BaSrPdIn (R3m) by r2SCAN+rVV10 => absorption cross section per unit volume of a small sphere in water from 400 to 700 nm 45 μm²/μm³, absorption cross section per unit volume of a small sphere in water from 700 to 1350 nm 7.3 μm²/μm³
Hf-Zr-Rh compound HfZr₅Rh₆ (C2/m) by DFT (r2SCAN) => elastic shear modulus 59.2 GPa, Young's modulus E 160 GPa, Poisson ratio (ν) 0.35, ρ 9.65 g/cm³, incompressibility K 175 GPa, universal elastic anisotropy (A_U) 0.62
lithium gallium vanadium oxide LiGaVO₄ (C2/m) by hybrid DFT (HSE06) => size of the largest magnetic moment inside any vanadium atomic sphere 0.81 μB
Mg-Rh-Au compound Mg₄RhAu (C2/m) by DFT (r2SCAN) => ρλ along the worst axis 15.9 ×10⁻¹⁶ Ω m²